Simulation summary

Within HSE06, Nb substituting for V in VRh3 (Pm-3m) (1 in 8) is found to have a substitution energy of -0.71 eV.

Within mBEEF, Rh substituting for S (site 2 of 3) in TiS3 (P21/m) (1 in 24) (remark: doubtful: it includes the strain energy of another functional's geometry) is found to have a substitution energy of 1.71 eV.

Sc substituting for Hf (site 4 of 4) in Hf7TiC8 (C2/m) (1 in 14) was studied in HSE06, where its substitution energy equals 1.29 eV.

Within PET-OMat-S (machine-learned potential), a nitrogen substitutional on sulfur (N_S) (site 3 of 4) in LiMoS2 (P-1) (1 in every 24 substituted) is found to have a substitution energy of 1.69 eV.

Within optB88-vdW, a cadmium substitutional on aluminum (Cd_Al) in CsCl-type PdAl (1 in every 16 substituted) (remark: doubtful: it includes the strain energy of another functional's geometry) is found to have a substitution energy of 0.91 eV.

A cobalt substitutional on platinum (Co_Pt) in La2PtAuZn4 (Amm2) (1 in every 4 substituted) was studied in WC (remark: doubtful: it includes the strain energy of another functional's geometry), where its substitution energy equals 2.18 eV.

Within HSE06, a tin substitutional on silicon (Sn_Si) in MgLaRhSi2 (I-4m2) (1 in every 10 substituted) is found to have a substitution energy of 0.53 eV.

A phosphorus substitutional on carbon (P_C) (site 1 of 8) in Zr3NbSi4C8 (Pm) (1 in every 16 substituted) was studied in r2SCAN-L (remark: doubtful: it includes the strain energy of another functional's geometry), where its substitution energy equals 1.10 eV.

A barium substitutional on niobium (Ba_Nb) in cubic pyrochlore Ca2Nb2O7 (1 in every 8 substituted) was studied in r2SCAN+D3(BJ) (remark: doubtful: it includes the strain energy of another functional's geometry), where its substitution energy equals 8.05 eV.

Within PBEsol, Cd substituting for Ti in TiCr2 (Fd-3m) (1 in 8) is found to have a substitution energy of 2.03 eV.

A tin substitutional on selenium (Sn_Se) (site 2 of 2) in 4Hb-TaSe2 (1 in every 24 substituted) was studied in rev-vdW-DF2, where its substitution energy equals 2.22 eV.

Ti substituting for Mn in YMn6Sn6 (P6/mmm) (1 in 18) was studied in MACE-MPA-0 (machine-learned potential), where its substitution energy equals -0.63 eV.

A rhenium substitutional on copper (Re_Cu) (site 1 of 2) in kesterite-type Cu2ZnSnSe4 (1 in every 10 substituted) was studied in PET-MAD-S 1.6 (machine-learned potential), where its substitution energy equals 3.41 eV.

Ag substituting for Cd in CdAlSbTe (R3m) (1 in 7) was studied in GAM (remark: doubtful), where its substitution energy equals 0.95 eV.

Ga substituting for Au (site 3 of 4) in PdAu9Ag2 (P4/mmm) (1 in 36) was studied in PBEsol, where its substitution energy equals -0.35 eV.

A phosphorus substitutional on selenium (P_Se) (site 1 of 2) in Pd5Se4 (P2_1/c) (1 in every 16 substituted) was studied in PET-MAD-S 1.6 (machine-learned potential), where its substitution energy equals 0.18 eV.

Within HSE06, a cadmium substitutional on indium (Cd_In) (site 2 of 4) in AuInSn (Cm) (1 in every 12 substituted) is found to have a substitution energy of 0.01 eV.

Within r2SCAN+rVV10, Mg substituting for Zn (site 2 of 2) in Zn2SiO4 (R-3) (1 in 12) is found to have a substitution energy of -2.75 eV.

Within PBEsol, a tin substitutional on gallium (Sn_Ga) in Sr2Ni9Ga (Cmmm) (1 in every 4 substituted) is found to have a substitution energy of 0.28 eV.

A selenium substitutional on arsenic (Se_As) (next to 2 Al and 2 Ga) in ordered Ga0.75Al0.25As (P-4m2) (1 in every 16 substituted) was studied in LDA (remark: doubtful: it includes the strain energy of another functional's geometry), where its substitution energy equals 0.31 eV.

Se substituting for I (3-fold site) in EuI2 (Pbca) (1 in 16) was studied in PBEsol, where its substitution energy equals 0.51 eV.

Within r²SCAN, an oxygen substitutional on nitrogen (O_N) (next to 3 Hf, 2 N and 3 Ti) in HfZrTiN3 (P-6m2) (1 in every 24 substituted) is found to have a substitution energy of -1.80 eV.

A tin substitutional on indium (Sn_In) (site 2 of 3) in In3Ga3AlSb7 (Cm) (1 in every 9 substituted) was studied in HSE06 (remark: doubtful), where its substitution energy equals 1.19 eV.

A bromine substitutional on oxygen (Br_O) in CuO (P4_2/mmc) (1 in every 16 substituted) was studied in SevenNet-0 (machine-learned potential), where its substitution energy equals 2.06 eV.

A substitutional hydrogen impurity (H_Ge) in lonsdaleite Ge (1 in every 48 substituted) was studied in LDA, where its substitution energy equals 1.76 eV.

A zirconium substitutional on hafnium (Zr_Hf) in MgHfPd2 (Fm-3m) (1 in every 8 substituted) was studied in r2SCAN+rVV10, where its substitution energy equals 0.03 eV.

Within r2SCAN+rVV10, a silver substitutional on antimony (Ag_Sb) (3-fold site) in Sb2AsS2 (C2/m) (1 in every 12 substituted) is found to have a substitution energy of 1.66 eV.

A germanium substitutional on antimony (Ge_Sb) in CaCu2Sb2O4Se2 (C2/m) (1 in every 8 substituted) was studied in r²SCAN (remark: doubtful: it includes the strain energy of another functional's geometry), where its substitution energy equals 0.57 eV.

An oxygen substitutional on chlorine (O_Cl) in Fr2AgInCl6 (Fm-3m) (1 in every 24 substituted) was studied in PBEsol, where its substitution energy equals 2.08 eV.

Within MACE-MPA-0 (machine-learned potential), a silicon substitutional on phosphorus (Si_P) in ordered AlP0.25As0.25Sb0.5 (Amm2) (1 in every 4 substituted) is found to have a substitution energy of 1.53 eV.

As substituting for Sn (site 2 of 2) in SnSi3 (P-4m2) (1 in 6) was studied in LDA (remark: doubtful: it includes the strain energy of another functional's geometry), where its substitution energy equals 0.04 eV.

Within BLYP, Pt substituting for In in D019 Ti3In (P63/mmc) (1 in 6) (remark: doubtful: it includes the strain energy of another functional's geometry) is found to have a substitution energy of -1.19 eV.